HSE06@PBE run on GaAl2BN4 [I-42m], +1.6% biaxial strain in the (100) plane finished: calculated band-gap energy = 4.30 eV
PBE0 run on AlBP2 [P-4m2] finished: calculated band-gap energy = 2.11 eV